With r²SCAN, we obtain for the neutral V_N defect in MoN (space group P6_3/mmc) (supercell of 32 atoms, under molybdenum-rich conditions) a defect formation energy of 0.57 eV.
With GGA-PBEsol, we obtain for the (10-10) surface of LiGaS2 (space group P-3m1) (12.2 Å film) an average nearest-neighbor distance ⟨dNN⟩ of 2.453 angstrom, a geometric slab thickness excluding atomic radii of 11.34 angstrom and a separation of the closest pair of atoms of 2.349 angstrom.